crystal  space group  system  theory  electron effective mass m* [m0]
hexagonal germanium(IV) oxide  -  +0.75% uniaxial strain along [1-100]  r²SCAN  0.41
Al3Cu3SeS5  P31m  on the lattice of Sc3Cu3SeS5  r²SCAN+D3(BJ)  0.37